DFT results

monoclinic IGZO (InGaZnO$_4$) (P2/m, No. 10), Li-Si pair (Li$_{Zn}$–Si$_{Ga}$), Ga and Zn ordered in rows, charge +1, spin 1/2, about C1 symmetry, nucleus: Li with 4 O at 1.92 to 2.11 Å, part of the defect, 2.02 Å from the atom with the most spin
functional: PBEsol on HSE06 geometries
isotropic ⁷Li hyperfine coupling a: -1.96 MHz
axial ⁷Li hyperfine coupling b (A∥ = a + 2b): 1.59 MHz
quadrupole coupling eQVzz/h of ⁷Li: 0.10 MHz
net spin on the atom (in its Voronoi cell): -0.004 electrons